Simulation summary

Ta3B4 (Immm); DFT (r2SCAN); mean net atomic charge of Ta from Bader analysis: 1.28 e; mean net atomic charge of B from Bader analysis: -0.96 e
SrHf(AsO4)2 (P-3); DFT (r2SCAN); mean net atomic charge of Sr from Bader analysis: 1.71 e; mean net atomic charge of Hf from Bader analysis: 2.82 e; mean net atomic charge of As from Bader analysis: 2.89 e; mean net atomic charge of O from Bader analysis: -1.29 e
C10H4Br4N2 (Cc); r2SCAN+rVV10; mean net atomic charge of C from Bader analysis: 0.24 e; mean net atomic charge of H from Bader analysis: 0.11 e; mean net atomic charge of N from Bader analysis: -1.31 e; mean net atomic charge of Br from Bader analysis: -0.06 e
AgHf4S8 (R-3m); DFT (r2SCAN); mean net atomic charge of Ag from Bader analysis: 0.58 e; mean net atomic charge of Hf from Bader analysis: 2.19 e; mean net atomic charge of S from Bader analysis: -1.16 e
Na2Ti(BO3)2 (C2/m); DFT (r2SCAN); mean net atomic charge of Na from Bader analysis: 0.90 e; mean net atomic charge of Ti from Bader analysis: 2.42 e; mean net atomic charge of B from Bader analysis: 2.41 e; mean net atomic charge of O from Bader analysis: -1.51 e
C14H6AgN7O3 (Cm); r2SCAN+rVV10; mean net atomic charge of Ag from Bader analysis: 0.69 e; mean net atomic charge of C from Bader analysis: 0.48 e; mean net atomic charge of O from Bader analysis: -0.57 e; mean net atomic charge of N from Bader analysis: -0.95 e; mean net atomic charge of H from Bader analysis: 0.15 e
Ba2MgAg6Al (R-3m); DFT (r2SCAN); mean net atomic charge of Ba from Bader analysis: 1.29 e; mean net atomic charge of Mg from Bader analysis: 1.38 e; mean net atomic charge of Ag from Bader analysis: -0.89 e; mean net atomic charge of Al from Bader analysis: 1.35 e
Ba2Au5Zn5 (Pmmm); DFT (r2SCAN); mean net atomic charge of Ba from Bader analysis: 1.27 e; mean net atomic charge of Au from Bader analysis: -0.73 e; mean net atomic charge of Zn from Bader analysis: 0.23 e
h-tungstic oxide (P63/mcm); DFT (r2SCAN); mean net atomic charge of W from Bader analysis: 3.19 e; mean net atomic charge of O from Bader analysis: -1.06 e
Ca3Cu2Zn2Si4 (Immm); DFT (r2SCAN); mean net atomic charge of Ca from Bader analysis: 1.40 e; mean net atomic charge of Cu from Bader analysis: -0.30 e; mean net atomic charge of Zn from Bader analysis: -0.39 e; mean net atomic charge of Si from Bader analysis: -0.70 e
C16H28N2O5S (P1); r2SCAN+rVV10; mean net atomic charge of C from Bader analysis: 0.33 e; mean net atomic charge of H from Bader analysis: 0.05 e; mean net atomic charge of O from Bader analysis: -1.16 e; mean net atomic charge of N from Bader analysis: -1.37 e; mean net atomic charge of S from Bader analysis: 1.75 e
C18H20N6O6 (P-1); r2SCAN+rVV10; mean net atomic charge of C from Bader analysis: 0.20 e; mean net atomic charge of H from Bader analysis: 0.18 e; mean net atomic charge of O from Bader analysis: -0.59 e; mean net atomic charge of N from Bader analysis: -0.60 e